First-principles data

Q: What does PBEsol give for Pd2Os2Hf3 (I4/mmm)?
A: The incompressibility is 214 GPa.

Task: estimate the r2SCAN result for CdZn3Be4Se8 (P-42m).
Answer: shear modulus μ 36 GPa and elastic modulus (E) 92 GPa

Task: estimate the r2SCAN+U result for AlNi15Y16O55F (R3m).
Answer: atomic volume 11 Å³/atom

Q: What does r2SCAN+rVV10 give for VS2 (R-3m)?
A: The exfoliation energy per unit area is 14.7 meV/Å^2.

Q: What does r2SCAN give for CeCs2O3 (Cmc2_1)?
A: The magnetization M is 0.0 μB per atom.

Task: estimate the r2SCAN+rVV10 result for the Sn2Cd2Sb3As(001) surface (C2).
Answer: specific surface energy 0.6 J m⁻²

Task: estimate the r2SCAN result for the PdOsRe3Ti5(112) surface (P4/mmm).
Answer: work function 3.9 eV

Q: What does r2SCAN give for Al3CdCu2PS5 (P-4)?
A: The atomic volume is 20 Å³/atom.

Q: What does r2SCAN+rVV10 give for Ga2Mg4LiNaTe8 (P-42m)?
A: The magnetization M is 0.0 μB per atom.

Task: estimate the HSE06 result for BiBa3LiTe2 (Cmce).
Answer: computed bandgap energy 0.8 eV

Task: estimate the r2SCAN result for Be17Zr2 (R-3m).
Answer: formation energy from the elements -0.3 eV per atom

Task: estimate the r2SCAN result for calcite-type InBO3 (R-3c).
Answer: density ρ 5.50 g/cm^3, E_hull (compound itself excluded from the hull) -90 meV atom⁻¹ and crystal binding energy relative to isolated atoms 5.68 eV per atom